Calculations on MgSSe<sub>3</sub>Zn<sub>3</sub> (space group P3m1, no. 156) with SCAN+rVV10 yield an average volume per atom of 22 Å³ per atom.
Calculations on Al<sub>3</sub>AuSc<sub>2</sub> (space group Pmm2, no. 25) with HSE yield a density of states within about 0.2 eV of the Fermi energy of 0.466 states/eV per atom.